{"compound": "Cr3Si-type AlNb3", "system": "uniaxial strain ∥ [001]: -1.5%", "method": "HSE06", "average volume per atom [Å³/atom]": 17}
{"compound": "Cu3Sr2O5", "space_group": "#65", "system": "uniaxial strain ∥ [100]: +1.6%", "method": "PBEsol", "average volume per atom [Å³/atom]": 13}
{"compound": "LiSnH", "space_group": "P21/m", "method": "vdW-DF", "average volume per atom [Å³/atom]": 19}
{"compound": "AlCuPt", "space_group": "#74", "method": "MACE-MPA-0 (machine-learned potential)", "average volume per atom [Å³/atom]": 14}